Calculated properties

zinc-blende MgSe (space group F-43m) was studied in RS-DDH, where its calculated band gap equals 4.20 eV. In the lab, it shows a band gap of 4.0 eV (zincblende).
Within DFT-PBEsol, Al2Si2S3O3 (space group P1) (remark: doubtful) is found to have a conduction-band effective mass of 0.55 m₀.